First-principles data

| formula | space group | method | remark | mixing enthalpy with respect to P2/m MgPbSn<sub>4</sub>Se<sub>6</sub> and P2/m MgPbSn<sub>4</sub>S<sub>6</sub> [meV per atom] |
|---|---|---|---|---|
| Sn<sub>4</sub>PbMgSe<sub>3</sub>S<sub>3</sub> | P2/m | HSE06 | doubtful: it includes the strain energy of another functional's geometry | 9.617 |